ZnGeN2 in R-3m, neutral Ge vacancy, 28-atom cell / r2SCAN+rVV10 / calculated width of the largest electronic gap close to E_F 1.480 eV / calculated E_gap (HOMO-LUMO) 0.000 eV [experiment: undoped ZnGeN2 (orthorhombic, Pna21): band gap = 3.3 eV]